DFT results

## isolated neutral Br–Mo atom pair, lowest electronic state found, spin-unrestricted
scalar-relativistic Hartree-Fock results
remark: unlike r2SCAN's
net number of unpaired spins at a separation of 0.6 Å: 3
net number of unpaired spins at a separation of 0.7 Å: 3
net number of unpaired spins at a separation of 1.1 Å: 3
net number of unpaired spins at a separation of 1.2 Å: 3
net number of unpaired spins at a separation of 1.3 Å: 5
net number of unpaired spins at a separation of 1.4 Å: 5

## isolated neutral Li–Tl atom pair, lowest electronic state found, spin-unrestricted
scalar-relativistic r2SCAN results
net number of unpaired spins at a separation of 0.9 Å: 2
net number of unpaired spins at a separation of 1 Å: 2
net number of unpaired spins at a separation of 1.1 Å: 2
net number of unpaired spins at a separation of 1.2 Å: 2
net number of unpaired spins at a separation of 1.3 Å: 2
net number of unpaired spins at a separation of 1.4 Å: 2